Computed values

With HSEsol, we obtain for AuCu (space group Pm-3m) a N(E) within ~0.2 eV of E_F of 0.229 states/eV per atom and a Fermi velocity averaged over the Fermi surface of 15.60 10⁵ m/s.

Calculations on BeAg₂SnSe₄ (space group I-4) with MACE-MPA-0 (machine-learned potential) yield a minimum optical phonon frequency ω_min at the Γ point (imaginary modes negative) of 35.85 cm^-1.

Calculations on Ag5CuO2Te (space group P4/mmm) with MACE-MPA-0 (machine-learned potential) yield a bulk modulus B of 58 GPa.

Calculations on Co₄Ag₃ (space group R-3m) with r²SCAN yield a N(E) within ~0.2 eV of E_F of 0.589 states/eV per atom, a spin polarization around the Fermi energy of -57.47 % and a maximum atom-resolved spin moment of 1.994 μ_B.

With r2SCAN+rVV10, we obtain for PbHg₂Zn₂Se₅ (space group R3m) (remark: doubtful: the gap is so narrow that the bands may be inverted) a hole effective mass (harmonic mean over directions) of 0.139 m₀.

Calculations on TaTiMoPd (space group P4mm) with PET-OMat-S (machine-learned potential) yield a ΔH_f of -0.32 eV atom⁻¹.

Calculations on RuCoCu₂Al₂ (space group Fmm2) with r²SCAN yield an average volume per atom of 13.1 Å³/atom.

Calculations on Ba₂BiO₃F (space group P4/nmm) with SevenNet-l3i5 (machine-learned potential) yield an average volume per atom of 21.0 Å³/atom.

With MVS, we obtain for Kr (space group R-3m) an optical transition energy (median) of 14.64 eV.

Calculations on Co2Al2Cu3 (space group I4mm) with r²SCAN yield an average volume per atom of 11.8 Å³/atom.

Calculations on YScAl₂N₄ (space group I-4m2) with HSE06 yield an average volume per atom of 10.9 Å³/atom.

With r²SCAN, we obtain for MnFe₃Co₃ (space group Fmm2) (-1.2% [010] uniaxial strain) an average volume per atom of 11.6 Å³/atom.